compound	system	theory	remark	result
a free-standing (101) film of 5 cation layers cut from polar orthorhombic (Pca21) ZrO2	polar axis c, bare	r2SCAN+rVV10	not checked against measurements; it may have no barrier to the lower form; only metastable; the k-mesh can miss a band edge	ionization energy at the positive polar face 5.22 eV; ionisation energy I of the surface with negative bound charge 6.62 eV; E_vac − E_CBM at the positive polar face 1.78 eV; χ (P⁻ surface) 3.17 eV; computed band-gap energy (counting any surface states) 3.4 eV
free-standing (100) slab of polar orthorhombic (Pca21) Hf0.5Zr0.5O2 with 6 cation layers	polar axis ∥ c, Hf–Zr alternating planes, 1×2 cell, bare, 2 Ga on Hf and 1 V_O per 51 Å² cell, dopants at the outermost cation layer of the lower-vacuum-level face (as found before doping)	one-shot HSE06 on r2SCAN+rVV10 orbitals and geometries	not checked against measurements; the doped film is only metastable; the k-mesh can miss a band edge	IE at the face with the higher vacuum level in the undoped film 8.36 eV; IE at the face with the lower vacuum level in the undoped film 8.42 eV; EA on the side with the higher vacuum level before dopant incorporation 3.14 eV; EA on the side with the lower vacuum level before dopant incorporation 3.20 eV; computed band-gap energy (counting any surface states) 5.2 eV
a free-standing (100) film of 6 cation layers cut from θ (C2/m) Al2O3	indexed on a 11.8 × 2.9 × 5.6 Å cell, 2×1 cell, with 1 × (3 O replaced by 2 N) on each face per 33 Å² cell	r2SCAN+rVV10	not checked against measurements; the k-mesh can miss a band edge	ionisation potential averaged over the two faces 6.34 eV; depth of the conduction band minimum below the vacuum level, averaged over both faces 3.55 eV; computed band-gap energy (counting any surface states) 2.8 eV
free-standing Hf0.5Zr0.5O2 slab (parent phase: tetragonal P42/nmc, orientation: (101), cation layers: 6)	indexed on a 3.6 × 3.6 × 5.2 Å cell, Hf and Zr in alternate planes, with 2 H2O taken up on each face, doped with 2 Gd for Hf and 1 O vacancy per 45 Å² cell, dopants in the second cation layer at the face with the higher vacuum level before doping	one-shot HSE06 on r2SCAN+rVV10 orbitals and geometries	not checked against measurements; includes a lasting rearrangement of the host; includes a move of the O vacancy to the surface; sensitive to the arrangement of H; the k-mesh can miss a band edge; 4f levels left out	IE at the face with the higher vacuum level in the undoped film 6.27 eV; IE at the face with the lower vacuum level in the undoped film 7.71 eV; EA on the side with the higher vacuum level before dopant incorporation 1.02 eV; EA on the side with the lower vacuum level before dopant incorporation 2.46 eV; computed band-gap energy (counting any surface states) 5.2 eV
a free-standing (001) film of 6 cation layers cut from monoclinic (P21/c) Hf0.5Zr0.5O2	Hf and Zr in alternate planes, 2×1 cell, bare, doped with 1 Zn for Hf and 1 O vacancy per 53 Å² cell, dopants in the second cation layer at the face with the lower vacuum level before doping	r2SCAN+rVV10	not checked against measurements; the k-mesh can miss a band edge	IE at the face with the higher vacuum level in the undoped film 8.12 eV; IE at the face with the lower vacuum level in the undoped film 8.16 eV; EA on the side with the higher vacuum level before dopant incorporation 3.72 eV; EA on the side with the lower vacuum level before dopant incorporation 3.76 eV; computed band-gap energy (counting any surface states) 4.4 eV
antipolar Pbca Hf0.5Zr0.5O2 (210) slab in vacuum (8 cation layers)	indices based on a 10.0 × 5.2 × 5.1 Å unit cell, layered Hf/Zr ordering, 6 adsorbed H2O per face, 73 Å² surface cell	r2SCAN+rVV10	the same calculation in HSE06 missed its lab check; sensitive to the arrangement of H; the k-mesh can miss a band edge	bulk-based ionization potential (IP) of the surface with higher E_vac 6.47 eV; ionisation potential from the bulk valence band maximum at the lower-vacuum-level face 6.31 eV
a free-standing (101) film of 6 cation layers cut from tetragonal (P42/nmc) ZrO2	indexed on a 3.6 × 3.6 × 5.2 Å cell, with 2 H2O taken up on each face, doped with 1 Ge for Zr per 45 Å² cell, dopants in the outermost cation layer	r2SCAN+rVV10	not checked against measurements; sensitive to the arrangement of H; the k-mesh can miss a band edge	IP (surface near the dopants) 7.15 eV; ionization energy (IE) on the side opposite the dopants 6.81 eV; EA (surface nearest the dopants) 2.60 eV; electron affinity of the far surface 2.25 eV; computed band-gap energy (counting any surface states) 4.5 eV
self-supporting (101)-cut sheet of tetragonal anatase (I41/amd) TiO2 made up of 6 layers of cations	2×1 in-plane supercell, bare slab, 2 Y replacing Ti plus 1 O vacancy in a 39 Å² cell, dopants in the topmost cation layer	one-shot HSE06 on r2SCAN+rVV10 orbitals and geometries	not checked against measurements; the k-mesh can miss a band edge	IP (surface near the dopants) 7.12 eV; ionization energy (IE) on the side opposite the dopants 8.39 eV
free-standing (100) slab of polar orthorhombic (Pca21) ZrO2 with 6 cation layers	polar c axis, 1×2 surface cell (51 Å²), unpassivated, 2 Sc_Zr + 1 V_O per cell, Sc in the surface cation layer	one-shot HSE06 on r2SCAN+rVV10 orbitals and geometries	not checked against measurements; the doped film is only metastable; the k-mesh can miss a band edge	IP (surface near the dopants) 8.08 eV; ionization energy (IE) on the side opposite the dopants 8.35 eV; EA (surface nearest the dopants) 2.85 eV; electron affinity of the far surface 3.12 eV; computed band-gap energy (counting any surface states) 5.2 eV
self-supporting (101)-cut sheet of tetragonal anatase (I41/amd) TiO2 made up of 6 layers of cations	2×1 lateral cell (39 Å²), no adsorbates, 1 substitutional Ge at Ti sites, dopants in cation layer 1 from the surface	r2SCAN+rVV10	not checked against measurements; the k-mesh can miss a band edge	IP (surface near the dopants) 7.81 eV; ionization energy (IE) on the side opposite the dopants 7.71 eV; EA (surface nearest the dopants) 5.18 eV; electron affinity of the far surface 5.08 eV; computed band-gap energy (counting any surface states) 2.6 eV
isolated ZnO(0001) slab of 7 cation planes built from the P6_3mc wurtzite phase	2×2 cell, with 2 × (OH⁻ added on the positive face and H⁺ added on the negative face), doped with 1 In for Zn and 1 N for O per 36 Å² cell, dopants in the middle layers	r2SCAN+rVV10	not checked against measurements; sensitive to the arrangement of H; the k-mesh can miss a band edge	ionization energy at the positive polar face 3.63 eV; ionisation energy I of the surface with negative bound charge 4.49 eV; E_vac − E_CBM at the positive polar face 2.85 eV; χ (P⁻ surface) 3.71 eV; computed band-gap energy (counting any surface states) 0.8 eV
free-standing SnO2(101) thin film (rutile, P42/mnm, 3 cation layers)	clean surface	one-shot HSE06 on r2SCAN+rVV10 orbitals and geometries	not checked against measurements; the k-mesh can miss a band edge	ionisation potential averaged over the two faces 8.34 eV; depth of the conduction band minimum below the vacuum level, averaged over both faces 6.05 eV; computed band-gap energy (counting any surface states) 2.3 eV